Simulation summary

crystal	symmetry	case	theory	result
MgCd2HgTe4	Pm	-1.5% uniaxial strain along [010]	SevenNet-0+D3(BJ) (machine-learned potential)	average volume per atom 34.3 Å³ per atom
SbGa2As3	P3m1	-	rSCAN	E_form -0.13 eV/atom